Simulation summary

compound  symmetry  theory  density of states within about 0.4 eV of the Fermi level [states/eV per atom]  spin polarisation near the Fermi level [%]  largest spin moment on one atom [μB]  magnetocrystalline anisotropy (positive for an easy axis) [meV/atom]  magnetocrystalline anisotropy per volume (positive for an easy axis) [MJ/m³]  orbital moment of the most magnetic element [μB]
Ni9PtFe2  P4/mmm  GGA-PBEsol  1.081  -49.55  2.804  -0.129  -1.894  0.044